Simulation summary

crystal; space group; functional; result
C₂₄H₂₆Cr; P1̄; r²SCAN+rVV10; "principal EFG component V_zz at the Cr site -4.11 ×10²¹ V/m²; chromium electric field gradient (EFG) asymmetry parameter 0.34; absolute value of the nuclear quadrupole coupling constant of chromium 14.9 MHz; highest pure quadrupole resonance frequency of chromium 7.60 MHz"
CaSrCs₂As₂; P4̄m2; r²SCAN+rVV10; "principal EFG component V_zz at the Cs site -3.02 ×10²¹ V/m²; cesium electric field gradient (EFG) asymmetry parameter 0.10; absolute value of the nuclear quadrupole coupling constant of cesium 0.251 MHz; highest pure quadrupole resonance frequency of cesium 0.054 MHz; principal EFG component V_zz at the Sr site 4.67 ×10²¹ V/m²; strontium electric field gradient (EFG) asymmetry parameter 0.00"
IrCo₃Sc₂; R3̄m; r2SCAN; "principal EFG component V_zz at the Sc site 1.00 ×10²¹ V/m²; scandium electric field gradient (EFG) asymmetry parameter 0.00; absolute value of the nuclear quadrupole coupling constant of scandium 5.30 MHz; highest pure quadrupole resonance frequency of scandium 1.14 MHz; principal EFG component V_zz at the Co site -4.13 ×10²¹ V/m²; cobalt electric field gradient (EFG) asymmetry parameter 0.87"
V7Ni6; R-3m; r2SCAN; "principal EFG component V_zz at the Ni site 0.81 ×10²¹ V/m²; nickel electric field gradient (EFG) asymmetry parameter 0.48; absolute value of the nuclear quadrupole coupling constant of nickel 3.17 MHz; highest pure quadrupole resonance frequency of nickel 1.64 MHz"